The initial uptake of MoCl5 after the inhibitor butanal (100 Pa; a full layer wherever it stays) on bare Mo(110) versus β-Si3N4(0001) with 6.0 OH and 6.0 NH per nm² (precursor at 10 Pa) was studied in transition-state theory on rev-vdW-DF2//r2SCAN+rVV10 (no better than guessing on published processes) (remark: this method missed its lab check on sticking probabilities; first steps on ideal surfaces, not a film's selectivity; the limits are for a further step that takes 1 s or no time; the slab has a lower form; this approach missed its lab check on selectivity; uptake on Mo(110) is rough; uptake on hydroxylated Si3N4 may be too high), where its lower bound on log10 of the Mo(110):hydroxylated Si3N4 uptake-rate ratio at 400 °C equals -3.0, its lower bound on log10 of the Mo(110):hydroxylated Si3N4 uptake-rate ratio at 550 °C equals -5.0, its upper limit of log10(uptake rate on Mo(110) / uptake rate on hydroxylated Si3N4) at 400 °C equals 0.7 and its upper limit of log10(uptake rate on Mo(110) / uptake rate on hydroxylated Si3N4) at 550 °C equals 0.5.